At the DFT (r2SCAN) level, substitutional potassium on the aluminum site in AlN (charge -2, atom: Al with 4 N at 1.80 to 1.92 Å, 3.2 Å from the defect) shows a ground-state partial charge on aluminum from Bader analysis of 2.39 e and a change in Al Bader charge relative to the perfect crystal of -0.01 e.